Computed values

Compound  Symmetry  Functional  Bulk modulus K [GPa]
Ge1 Ti2  Pnma  r2SCAN  130